Simulation summary

The etch step (*O)2SiF2 + H2O(g) + H2O(g) → (*O)SiF2(OH) + *OH + H2O(g) (H2O breaking the Si-O back bond, with a second H2O as the proton's relay; once the site has reacted with 1 HF) on amorphous SiO₂ with a surface OH concentration of 4.1 × 10¹⁴ cm⁻² (at the Si that starts bonded to F at 1.57, F at 1.58, O at 1.60 and O at 1.61 Å, whose 1.61 Å bond breaks, 1.45 nm² cell) was studied in r2SCAN+rVV10 (remark: one patch of a glass that a learned potential made; one site of one small amorphous model; the surface is metastable, as it has a lower form), where its ν_imag(TS) (lower bound) equals 329 cm⁻¹.